{"formula": "HgZnS2", "sg": "P3m1", "xc": "GGA-PBE", "θ_D from elastic constants [K]": 223.9}
{"formula": "wurtzite InN", "sg": "P63mc", "case": "+1% uniaxial strain along [0001]", "xc": "GGA-PBEsol", "θ_D from elastic constants [K]": 374.5, "experimental value": "unstrained InN (wurtzite, P63mc): Debye temperature = 660 K (calorimetric, calorimetry)"}
{"formula": "PbSr", "sg": "Cmcm, no. 63", "xc": "GGA-PBEsol", "θ_D from elastic constants [K]": 162.9}
{"formula": "zinc silicon nitride", "sg": "P3m1, no. 156", "xc": "GGA-PBEsol", "θ_D from elastic constants [K]": 672.6}